Calculated properties

With DFT (PBEsol), we obtain for I4 Ta1 [P4/mcc] a volume of 44.1 Å^3/atom.